{"compound": "amorphous Ta₂O₅ with 4.7 OH per 100 Å² of surface", "system": "H2O adsorbed on a full inhibitor layer of butanethiol (bound by BuSH + OH* → C4H9S* + H2O; 3.1 per nm²), 1.27 nm² cell", "method": "optB88-vdW//r2SCAN+rVV10", "remark": "r2SCAN+rVV10 missed its lab check on layers' densities and losses; one patch of a glass that a learned potential made; the slab has a lower form", "molecular adsorption energy, E(surface + molecule) − E(surface) − E(molecule) [eV]": -0.82}
{"compound": "methylated amorphous SiO2 (a model of SiOCH), with 2.8 Si-CH3 and 1.4 OH per nm²", "system": "AlCl3 adsorbed, 1.45 nm² cell", "method": "HSE06-D3(BJ)//r2SCAN+rVV10", "remark": "not checked against measurements; one patch of a glass that a learned potential made; the slab may have a lower form", "molecular adsorption energy, E(surface + molecule) − E(surface) − E(molecule) [eV]": -1.52}
{"compound": "bare (0001) face of ruthenium", "system": "(1,3-cyclohexadiene)(p-cymene)ruthenium adsorbed on a full inhibitor layer of bis(dimethylamino)dimethylsilane (bound by SiMe2(NMe2)2 → SiC6H17N2* + ½ H2; 1.9 per nm²), less one molecule per cell,, 1.57 nm² cell", "method": "rev-vdW-DF2//r2SCAN+rVV10", "remark": "not checked against measurements; it binds more strongly between the inhibitors", "molecular adsorption energy, E(surface + molecule) − E(surface) − E(molecule) [eV]": -1.21}
{"compound": "amorphous HfO2 with 6.7 OH per nm²", "system": "HfCl4 adsorbed on a full inhibitor layer of aniline (bound by aniline + OH* → C6H6N* + H2O; 4.2 per nm²), less one molecule per cell,, 1.19 nm² cell", "method": "HSE06-D3(BJ)//r2SCAN+rVV10", "remark": "not checked against measurements; it binds more strongly between the inhibitors; one patch of a glass that a learned potential made", "molecular adsorption energy, E(surface + molecule) − E(surface) − E(molecule) [eV]": -0.97}
{"compound": "bare (111) face of platinum", "system": "tetrakis(dimethylamido)hafnium adsorbed on a full inhibitor layer of butanethiol (bound by BuSH → C4H9S* + ½ H2; 5.4 per nm²), less one molecule per cell,, 1.67 nm² cell", "method": "r2SCAN+rVV10", "remark": "not checked against measurements", "molecular adsorption energy, E(surface + molecule) − E(surface) − E(molecule) [eV]": -0.76}
{"compound": "TiN(111) ending in a complete oxygen layer at the would-be nitrogen sites, with every third O atom bonded to H", "system": "MoCl5 adsorbed on a full inhibitor layer of trimethoxy(propyl)silane (bound by Si(nPr)(OMe)3 + H* → SiC5H13O2* + CH4O; 1.8 per nm²), less one molecule per cell,, 1.62 nm² cell", "method": "r2SCAN+rVV10", "remark": "not checked against measurements; the adsorbed precursor is ionized, so this holds only at about one per cell", "molecular adsorption energy, E(surface + molecule) − E(surface) − E(molecule) [eV]": -2.48}
{"compound": "a-Si₃N₄ with 4.3 NH₂/nm² and 4.3 NH/nm²", "system": "tricarbonyl(trimethylenemethane)ruthenium adsorbed on a full inhibitor layer of butyltrihydroxysilane (bound by Si(nBu)(OH)3 + NH2* → SiC4H11O3* + NH3; 3.4 per nm²), 1.16 nm² cell", "method": "rev-vdW-DF2//r2SCAN+rVV10", "remark": "not checked against measurements; one patch of a glass that a learned potential made; the slab has a lower form", "molecular adsorption energy, E(surface + molecule) − E(surface) − E(molecule) [eV]": -0.47}
{"compound": "bare (110) face of tungsten", "system": "H2 adsorbed on a full inhibitor layer of bis(dimethylamino)dimethylsilane (bound by SiMe2(NMe2)2 → SiC4H12N* + C2H6N*; 1.3 per nm²), 1.48 nm² cell", "method": "RPBE//r2SCAN+rVV10", "remark": "r2SCAN+rVV10 missed its lab check on layers' densities and losses", "molecular adsorption energy, E(surface + molecule) − E(surface) − E(molecule) [eV]": 0.02}